First-principles data

hydrogen interstitial defect in amorphous In-W-Zn oxide of metal composition In:W:Zn = 3:1:2, 155-atom model no. 6, EF = E_CBM, chemical potential from ½H2 by HSE06 (relaxed in HSE06) (remark: a learned potential made the glass; not checked against measurements; corrected for the glass's own relaxation) → min. E_f over sites (charge state +1) -0.57 eV
hydrogen interstitial defect in a-In-Sn-O, In/Sn = 5/1, sample-averaged, Fermi level at the conduction band minimum (n-type limit), ½H2 reference by DD-PBE0 (remark: a learned potential made the glass; not checked against measurements) → min. E_f over sites (charge state +1) -1.51 eV, ΔEf(q = -1) at the lowest-energy site, with q = -1 limited to the hydride 0.87 eV
interstitial H in amorphous In-Ga-Zn oxide (In:Ga:Zn = 3:2:1), 174-atom sample no. 4, Fermi level at the conduction band minimum, against ½H2 by DD-PBE0 (remark: a learned potential made the glass; not checked against measurements) → formation energy E_f at the most favorable site for OH with two neighboring trapped electrons at charge -1 -0.14 eV
hydrogen interstitial defect in a-In-Mg-O, In/Mg = 5/1, 145-atom model no. 5, EF = E_CBM, chemical potential from ½H2 by DFT (r2SCAN) (remark: a learned potential made the glass; not checked against measurements) → min. E_f over sites (charge state +1) -1.36 eV, ΔEf(q = -1) at the lowest-energy site, with q = -1 limited to the hydride 1.24 eV
hydrogen interstitial defect in amorphous In-Hf-Zn oxide of metal composition In:Hf:Zn = 3:1:2, 145-atom model no. 3, EF = E_CBM, chemical potential from ½H2 by DD-PBE0 (remark: a learned potential made the glass; not checked against measurements) → min. E_f over sites (charge state +1) -0.62 eV, ΔEf(q = -1) at the lowest-energy site, with q = -1 limited to the hydride 0.09 eV
V_O defect in amorphous In-Ga-Zn oxide, In/Ga/Zn = 4/1/1, 174-atom model no. 6, EF = E_CBM, chemical potential from ½O2 by hybrid DFT (HSE06) (remark: a learned potential made the glass; not checked against measurements) → min. E_f over sites (charge state +2) 1.41 eV
interstitial H in amorphous In-Ga-Mg oxide (In:Ga:Mg = 1:1:1), 154-atom sample no. 2, Fermi level at the conduction band minimum, against ½H2 by hybrid DFT (HSE06) (remark: a learned potential made the glass; not checked against measurements) → min. E_f over sites (charge state +1) -0.48 eV, ΔEf(q = -1) at the lowest-energy site, with q = -1 limited to the hydride 0.50 eV
hydrogen interstitial defect in a-In-W-O, In/W = 5/1, 165-atom model no. 1, EF = E_CBM, chemical potential from ½H2 by HISS (remark: a learned potential made the glass; not checked against measurements; includes a lasting rearrangement of the glass) → formation energy E_f at the most favorable site for OH with two neighboring trapped electrons at charge -1 -0.77 eV
hydrogen interstitial defect in a-In-Zn-O, In/Zn = 1/3, 153-atom model no. 3, EF = E_CBM, chemical potential from ½H2 by hybrid DFT (HSE06) (remark: a learned potential made the glass; not checked against measurements; includes a lasting rearrangement of the glass) → formation energy E_f at the most favorable site for OH with two neighboring trapped electrons at charge -1 0.73 eV
hydrogen interstitial defect in a-In-Sn-O, In/Sn = 9/1, sample-averaged, Fermi level at the conduction band minimum (n-type limit), ½H2 reference by HSE06 (relaxed in HSE06) (remark: a learned potential made the glass; not checked against measurements) → min. E_f over sites (charge state +1) -1.57 eV, ΔEf(q = -1) at the lowest-energy site, with q = -1 limited to the hydride 1.29 eV
interstitial H in amorphous In-Si oxide (In:Si = 5:1), 155-atom sample no. 6, Fermi level at the conduction band minimum, against ½H2 by DFT (r2SCAN) (remark: a learned potential made the glass; not checked against measurements) → min. E_f over sites (charge state +1) -1.59 eV, ΔEf(q = -1) at the lowest-energy site, with q = -1 limited to the hydride 0.88 eV